Simulation summary

When VTaNa2Se4 [P-6m2] is calculated with DFT (r2SCAN), the largest spin moment within a sphere is 1.70 μB.